First-principles data

With DFT-PBE, we obtain for Pd3Ir2 (space group Immm) a density of states within about 0.2 eV of the Fermi energy of 1.336 states/eV per atom.
With DFT-PBEsol, we obtain for NiCo2Mo2 (space group I4/mmm) a lattice parameter along the a axis of 2.600 Å, a cell length c of 18.25 Å, a ρ of 9.921 g/cm^3, a ⟨dNN⟩ of 2.496 Å, a smallest first-neighbour distance of molybdenum of 2.586 Å and a first-shell Mo bond distance (max.) of 2.600 Å.
Calculations on Pd3Ag5 (space group I4/mmm) with DFT (LDA) yield a calculated bandgap of 0.00 eV.
Calculations on Sc4CdZnO8 (space group F-43m) with DFT-r2SCAN yield an electron band mass of 0.41 m_e.
Calculations on Al2AsSb (space group R3m) (+1.6% biaxial strain in the (10-10) plane) with revPBE+D3(BJ) (remark: without LO-TO splitting) yield a maximum zone-center phonon frequency (no LO-TO splitting) of 364 cm^-1.
Calculations on CdSiSe2 (space group P-6m2) (-1% uniaxial strain along [0001]) with rev-vdW-DF2 yield a V/N of 26.2 A^3/atom.
With DFT (LDA), we obtain for Si3C2Ge (space group I-4m2) a V/N of 13.0 A^3/atom.
With DFT-PBEsol, we obtain for Al5Ni (space group C2/m) (+4.5% biaxial strain in the (001) plane, other dimensions held) a density of states within about 0.2 eV of the Fermi energy of 0.417 states/eV per atom and a mean in-plane normal stress in the tension-positive convention of 8.349 GPa.
With DFT-PBEsol, we obtain for CoAl5 (space group R-3c) a ρ of 3.737 g/cm^3, a ⟨dNN⟩ of 2.678 Å, a lattice parameter along the a axis of 4.672 Å, a cell length c of 27.33 Å and an average distance from the Co site to its 12 nearest neighbors of 2.722 Å.
Calculations on Zr2Rb2O5 (space group P4/mmm) with DFT-PBEsol yield a calculated lowest direct band-gap energy E_dir of 1.924 eV.
Calculations on SnGe2O6 (space group C2) (+1% biaxial strain in the (010) plane) with DFT-PBEsol yield a lattice parameter along the a axis of 9.187 Å, a unit-cell parameter b of 4.904 Å, a cell length c of 5.938 Å, a ρ of 4.468 g/cm^3, a ⟨dNN⟩ of 1.789 Å and a first-shell O bond distance (max.) of 1.952 Å.
Calculations on SnGeSe2 (space group R-3m) (+3.6% uniaxial strain along [11-20]) with DFT-PBEsol yield a V/N of 24.2 A^3/atom.